Simulation summary

crystal, symmetry, system, method, remark, result
tetragonal MnAu4CuGa2, P4/mmm, -, PET-OMat-S (machine-learned potential), not the ground state, "C44 37.35 GPa; Voigt-Reuss-Hill Poisson ratio ν_VRH 0.438; speed of sound (longitudinal, polycrystalline) 3.095 km/s; polycrystalline shear wave velocity 1.028 km/s; Debye temperature (elastic) 137.3 K"
tetragonal Cu4CoAl5, P4/mmm, -, SevenNet-0 (machine-learned potential), doubtful: it relaxed to a cell whose proportions differ from the given one's by over 8%, "C44 32.35 GPa; Voigt-Reuss-Hill Poisson ratio ν_VRH 0.393; speed of sound (longitudinal, polycrystalline) 5.351 km/s; polycrystalline shear wave velocity 2.248 km/s; Debye temperature (elastic) 321.1 K"
cubic AlYCu2, Fm-3m, -, DFT-r2SCAN, -, "C44 23.36 GPa; Voigt-Reuss-Hill Poisson ratio ν_VRH 0.370; speed of sound (longitudinal, polycrystalline) 4.785 km/s; polycrystalline shear wave velocity 2.172 km/s; Debye temperature (elastic) 285.8 K"
rosiaite-type NiSb2O6, -, -, PET-OMat-S (machine-learned potential), -, "C44 49.67 GPa; Voigt-Reuss-Hill Poisson ratio ν_VRH 0.289; speed of sound (longitudinal, polycrystalline) 5.789 km/s; polycrystalline shear wave velocity 3.153 km/s; Debye temperature (elastic) 458.3 K"
rhombohedral Ca2TiBiO6, R3, -, MACE-MPA-0 (machine-learned potential), -, "C44 32.54 GPa; Voigt-Reuss-Hill Poisson ratio ν_VRH 0.323; speed of sound (longitudinal, polycrystalline) 5.325 km/s; polycrystalline shear wave velocity 2.724 km/s; Debye temperature (elastic) 378.1 K"
trigonal MgCu2Zn3Si2, P3m1, -, PET-OMat-S (machine-learned potential), -, "C44 8.17 GPa; Voigt-Reuss-Hill Poisson ratio ν_VRH 0.415; speed of sound (longitudinal, polycrystalline) 3.963 km/s; polycrystalline shear wave velocity 1.507 km/s; Debye temperature (elastic) 203.5 K"
rhombohedral Nb2Fe3Sn2, R3m, -, PET-OMat-S (machine-learned potential), -, "C44 80.36 GPa; Voigt-Reuss-Hill Poisson ratio ν_VRH 0.313; speed of sound (longitudinal, polycrystalline) 5.482 km/s; polycrystalline shear wave velocity 2.861 km/s; Debye temperature (elastic) 378.3 K"
hexagonal CaAl2Bi2, P63/mmc, lattice parameters set to CaIn2Bi2 values, DFT-r2SCAN, -, "C44 18.19 GPa; Voigt-Reuss-Hill Poisson ratio ν_VRH 0.165; speed of sound (longitudinal, polycrystalline) 3.229 km/s; polycrystalline shear wave velocity 2.046 km/s; Debye temperature (elastic) 205.9 K"
trigonal NaBaLaBr6, P3, -, PET-MAD-S 1.6 (machine-learned potential), -, "C44 19.52 GPa; Voigt-Reuss-Hill Poisson ratio ν_VRH 0.296; speed of sound (longitudinal, polycrystalline) 3.281 km/s; polycrystalline shear wave velocity 1.765 km/s; Debye temperature (elastic) 187.4 K"
rhombohedral Ni2Cu5, R-3m, -, PET-OMat-S (machine-learned potential), -, "C44 49.48 GPa; Voigt-Reuss-Hill Poisson ratio ν_VRH 0.329; speed of sound (longitudinal, polycrystalline) 5.155 km/s; polycrystalline shear wave velocity 2.601 km/s; Debye temperature (elastic) 385.1 K"
tetragonal MnCoNi2Al4, P4/mmm, -, MACE-MPA-0 (machine-learned potential), -, "C44 117.3 GPa; Voigt-Reuss-Hill Poisson ratio ν_VRH 0.272; speed of sound (longitudinal, polycrystalline) 6.638 km/s; polycrystalline shear wave velocity 3.712 km/s; Debye temperature (elastic) 536.2 K"
trigonal PbCdSnSe3, P3m1, -, PET-OMAD-S (machine-learned potential), -, "C44 30.34 GPa; Voigt-Reuss-Hill Poisson ratio ν_VRH 0.316; speed of sound (longitudinal, polycrystalline) 3.424 km/s; polycrystalline shear wave velocity 1.775 km/s; Debye temperature (elastic) 200.7 K"
NaAlSe2, P-3m1, -, SevenNet-0+D3(BJ) (machine-learned potential), -, "C44 23.10 GPa; Voigt-Reuss-Hill Poisson ratio ν_VRH 0.284; speed of sound (longitudinal, polycrystalline) 4.689 km/s; polycrystalline shear wave velocity 2.577 km/s; Debye temperature (elastic) 312.0 K"
MgMnCoPt, F-43m, on the lattice of MgMnRhPt, DFT-HSE06, -, "C44 70.15 GPa; highest spin magnetic moment among all atomic sites 4.261 μ_B; Voigt-Reuss-Hill Poisson ratio ν_VRH 0.326; speed of sound (longitudinal, polycrystalline) 4.234 km/s; polycrystalline shear wave velocity 2.152 km/s; Debye temperature (elastic) 291.9 K"
Co5Ni4, I4/mmm, -, EAM (force field), -, "C44 81.56 GPa; Voigt-Reuss-Hill Poisson ratio ν_VRH 0.318; speed of sound (longitudinal, polycrystalline) 5.927 km/s; polycrystalline shear wave velocity 3.063 km/s; Debye temperature (elastic) 448.1 K"
trigonal Pb4Sn2Se5Te, P3m1, -, DFT-PBEsol, -, "C44 47.32 GPa; Voigt-Reuss-Hill Poisson ratio ν_VRH 0.257; speed of sound (longitudinal, polycrystalline) 3.429 km/s; polycrystalline shear wave velocity 1.961 km/s; Debye temperature (elastic) 212.5 K"
trigonal NiRuF6, P312, -, PET-OMat-S (machine-learned potential), -, "C44 44.57 GPa; Voigt-Reuss-Hill Poisson ratio ν_VRH 0.277; speed of sound (longitudinal, polycrystalline) 4.769 km/s; polycrystalline shear wave velocity 2.649 km/s; Debye temperature (elastic) 381.5 K"
tetragonal BaCuPSe4, I-4, -, SevenNet-l3i5 (machine-learned potential), -, "C44 6.35 GPa; Voigt-Reuss-Hill Poisson ratio ν_VRH 0.396; speed of sound (longitudinal, polycrystalline) 2.827 km/s; polycrystalline shear wave velocity 1.173 km/s; Debye temperature (elastic) 126.2 K"
trigonal Ba3CaGe2O8, P-3m1, -, MACE-MPA-0 (machine-learned potential), -, "C44 37.02 GPa; Voigt-Reuss-Hill Poisson ratio ν_VRH 0.281; speed of sound (longitudinal, polycrystalline) 4.822 km/s; polycrystalline shear wave velocity 2.659 km/s; Debye temperature (elastic) 344.8 K"
tetragonal LaScRh2Te2, P-4m2, -, PET-OMat-S (machine-learned potential), -, "C44 30.91 GPa; Voigt-Reuss-Hill Poisson ratio ν_VRH 0.310; speed of sound (longitudinal, polycrystalline) 4.370 km/s; polycrystalline shear wave velocity 2.295 km/s; Debye temperature (elastic) 267.2 K"
cubic Ba2RuHgO6, Fm-3m, -, DFT-PBEsol, -, "C44 24.72 GPa; highest spin magnetic moment among all atomic sites 1.061 μ_B; Voigt-Reuss-Hill Poisson ratio ν_VRH 0.393; speed of sound (longitudinal, polycrystalline) 4.627 km/s; polycrystalline shear wave velocity 1.945 km/s; Debye temperature (elastic) 268.6 K"
rhombohedral ordered TiSe1.5Te0.5, R3m, -, r2SCAN+rVV10, -, C44 9.40 GPa; Voigt-Reuss-Hill Poisson ratio ν_VRH 0.274
rhombohedral AgInBi, R3m, -, PET-OMAD-S (machine-learned potential), -, "C44 6.05 GPa; Voigt-Reuss-Hill Poisson ratio ν_VRH 0.438; speed of sound (longitudinal, polycrystalline) 2.701 km/s; polycrystalline shear wave velocity 0.899 km/s; Debye temperature (elastic) 105.3 K"
Al5PAs2Sb2, I-4m2, on the lattice of Ga5PAs2Sb2, PET-OMAD-S+D3(BJ) (machine-learned potential), -, "C44 43.43 GPa; Voigt-Reuss-Hill Poisson ratio ν_VRH 0.312; speed of sound (longitudinal, polycrystalline) 5.370 km/s; polycrystalline shear wave velocity 2.808 km/s; Debye temperature (elastic) 326.4 K"
tetragonal Pt3AgZn2, P4/mmm, -, PET-OMAD-S (machine-learned potential), -, "C44 77.78 GPa; Voigt-Reuss-Hill Poisson ratio ν_VRH 0.357; speed of sound (longitudinal, polycrystalline) 4.045 km/s; polycrystalline shear wave velocity 1.907 km/s; Debye temperature (elastic) 261.9 K"
tetragonal WVO4, I41md, -, MACE-MPA-0 (machine-learned potential), doubtful: it relaxed to a cell whose proportions differ from the given one's by over 8%, "C44 78.29 GPa; Voigt-Reuss-Hill Poisson ratio ν_VRH 0.315; speed of sound (longitudinal, polycrystalline) 6.171 km/s; polycrystalline shear wave velocity 3.205 km/s; Debye temperature (elastic) 473.1 K"
hexagonal TiNb2AlC2, P63/mmc, -, MACE-MPA-0 (machine-learned potential), -, "C44 135.7 GPa; Voigt-Reuss-Hill Poisson ratio ν_VRH 0.259; speed of sound (longitudinal, polycrystalline) 8.101 km/s; polycrystalline shear wave velocity 4.623 km/s; Debye temperature (elastic) 648.0 K"
tetragonal Fe2PtAlC, P4/mmm, -, DFT (LDA), doubtful, "C44 47.14 GPa; magneto-crystalline anisotropy energy per atom (positive values indicate an easy axis) -0.277 meV/atom; magnetocrystalline anisotropy constant K (K > 0 for an easy axis) -4.002 MJ/m³; orbital magnetic moment of the most magnetic element -0.012 μ_B; Voigt-Reuss-Hill Poisson ratio ν_VRH 0.341; speed of sound (longitudinal, polycrystalline) 5.901 km/s"
trigonal Hf10Si6C, P-31m, -, PET-MAD-S 1.6 (machine-learned potential), -, "C44 84.28 GPa; Voigt-Reuss-Hill Poisson ratio ν_VRH 0.223; speed of sound (longitudinal, polycrystalline) 4.816 km/s; polycrystalline shear wave velocity 2.876 km/s; Debye temperature (elastic) 366.8 K"
tetragonal Hf3Ta2C3N2, I4/mmm, -, SevenNet-0 (machine-learned potential), -, "C44 89.93 GPa; Voigt-Reuss-Hill Poisson ratio ν_VRH 0.306; speed of sound (longitudinal, polycrystalline) 5.732 km/s; polycrystalline shear wave velocity 3.031 km/s; Debye temperature (elastic) 444.4 K"
tetragonal LuFe2CoC, P4/mmm, -, DFT-PBEsol, doubtful: the cell is unstable against strain in DFT, "C44 92.17 GPa; Voigt-Reuss-Hill Poisson ratio ν_VRH 0.294; speed of sound (longitudinal, polycrystalline) 5.715 km/s; polycrystalline shear wave velocity 3.088 km/s; Debye temperature (elastic) 457.2 K"
CuGa2AsS2, I-4m2, -, PET-MAD-S 1.6 (machine-learned potential), -, "C44 47.54 GPa; Voigt-Reuss-Hill Poisson ratio ν_VRH 0.286; speed of sound (longitudinal, polycrystalline) 5.030 km/s; polycrystalline shear wave velocity 2.755 km/s; Debye temperature (elastic) 336.3 K"